Simulation summary

NiMnAc₂O₆ (R3̄); r²SCAN+U; formation energy from the elements -2.8 eV per atom
YFe₄Co₈ (I4/mmm); r2SCAN; formation energy from the elements -0.1 eV per atom